Computed values

| Crystal | Case | Theory | Remark | Result |
|---|---|---|---|---|
| BP (F-43m) with 3.12% of the B atoms replaced by Ge (1.3×10²¹ cm⁻³) | neutral dopants in a periodic supercell, undoped r2SCAN lattice parameters, without SOC | HSE06 on r2SCAN geometries | not checked against measurements | impurity potential seen by electrons 0.04 eV from EC at a crystal momentum transfer of 0.69 Å⁻¹ (rms matrix element × V_cell) 12 eV Å³ |
| ZnTe (F-43m) with 6.25% of the Te atoms replaced by Br (1.1×10²¹ cm⁻³) | periodically arranged neutral impurities, cell dimensions from r2SCAN+rVV10 for the undoped crystal, no spin-orbit interaction | TASK on r2SCAN geometries | not checked against measurements | impurity potential seen by electrons 0.39 eV from EC at a crystal momentum transfer of 1.03 Å⁻¹ (rms matrix element × V_cell) 84 eV Å³ |
| AlN:S (P63mc, [S] = 1.3×10²¹ cm⁻³, 2.78% of N sites) | periodic array of neutral dopants, undoped r2SCAN lattice, site symmetry m, no SOC | LAK on r2SCAN geometries | not checked against measurements | impurity potential seen by electrons 0.80 eV from EC at a crystal momentum transfer of 0.63 Å⁻¹ (rms matrix element × V_cell) 34 eV Å³ |
| HfS2, P-3m1 phase, with 2.08% of S replaced by Cl (6.2 × 10^20 cm^-3) | non-SOC calculation, bulk layered phase, ordered array of charge-neutral dopants, undoped lattice constants from r2SCAN+rVV10 | LAK on r2SCAN+rVV10 geometries | not checked against measurements | impurity potential seen by electrons 0.00 eV from EC at a crystal momentum transfer of 1.00 Å⁻¹ (rms matrix element × V_cell) 26 eV Å³ |
| anatase TiO2 (I41/amd) containing 4.6×10²⁰ cm⁻³ substitutional Zr on Ti sites (1.56% site fraction) | neutral dopants in a periodic supercell, undoped r2SCAN lattice parameters, without SOC | LAK on r2SCAN geometries | not checked against measurements | impurity potential seen by electrons 0.12 eV from EC at a crystal momentum transfer of 0.66 Å⁻¹ (rms matrix element × V_cell) 35 eV Å³ |
| InSb (F-43m) at a substitutional B doping level of 4.5×10²⁰ cm⁻³ (In-site dopant fraction x = 3.12%) | periodically arranged neutral impurities, cell dimensions from r2SCAN+rVV10 for the undoped crystal, no spin-orbit interaction | r2SCAN | not checked against measurements; the doped cell's gap is inverted; the doped cell is a semimetal | impurity potential seen by electrons 0.74 eV from EC at a crystal momentum transfer of 0.83 Å⁻¹ (rms matrix element × V_cell) 230 eV Å³ |
| I-doped InGaZnO4 (R3m, 1.56% of O sites, 7.7×10²⁰ cm⁻³) | Ga and Zn in separate layers, periodic neutral dopants, site beside 1 Ga and 3 Zn, undoped r2SCAN lattice, no SOC | TASK on r2SCAN geometries | not checked against measurements | impurity potential seen by electrons 1.09 eV from EC at a crystal momentum transfer of 0.60 Å⁻¹ (rms matrix element × V_cell) 19 eV Å³ |
| In2O3 (Ia-3) with Sb on 1.56% of the In sites (4.8×10²⁰ cm⁻³) | periodic array of neutral dopants, site beside 6 O, at the undoped r2SCAN lattice, no spin-orbit coupling | r2SCAN | not checked against measurements | impurity potential seen by electrons 0.99 eV from EC at a crystal momentum transfer of 0.54 Å⁻¹ (rms matrix element × V_cell) 160 eV Å³ |
| 2H-MoSe2 (P63/mmc) with I on 6.25% of the Se sites (2.0×10²¹ cm⁻³) | bulk layered crystal, periodic array of neutral dopants, at the undoped r2SCAN+rVV10 lattice, no spin-orbit coupling | r2SCAN on r2SCAN+rVV10 geometries | not checked against measurements | impurity potential seen by electrons 0.03 eV from EC at a crystal momentum transfer of 1.10 Å⁻¹ (rms matrix element × V_cell) 46 eV Å³ |
| Sb-doped MgZnO2 (Pmc2₁) with 3.12% of the Zn sites replaced by Sb (6.6×10²⁰ cm⁻³) | chemically ordered alloy, neutral supercell dopants, host r2SCAN lattice constants, m site symmetry, SOC neglected | TASK on r2SCAN geometries | not checked against measurements; another form is close in energy, and other methods may prefer it | impurity potential seen by electrons 0.78 eV from EC at a crystal momentum transfer of 0.56 Å⁻¹ (rms matrix element × V_cell) 180 eV Å³ |
| In2O3 (Ia-3) with Y on 1.56% of the In sites (4.8×10²⁰ cm⁻³) | periodic array of neutral dopants, site beside 6 O, at the undoped r2SCAN lattice, site symmetry 2, no spin-orbit coupling | TASK on r2SCAN geometries | not checked against measurements; another form is close in energy, and other methods may prefer it | impurity potential seen by electrons 0.99 eV from EC at a crystal momentum transfer of 0.54 Å⁻¹ (rms matrix element × V_cell) 65 eV Å³ |
| ZnO (P63mc) with As on 1.39% of the Zn sites (5.9×10²⁰ cm⁻³) | periodic array of neutral dopants, at the undoped r2SCAN lattice, site symmetry m, no spin-orbit coupling | TASK on r2SCAN geometries | not checked against measurements; another form is close in energy, and other methods may prefer it | impurity potential seen by electrons 0.54 eV from EC at a crystal momentum transfer of 0.40 Å⁻¹ (rms matrix element × V_cell) 140 eV Å³ |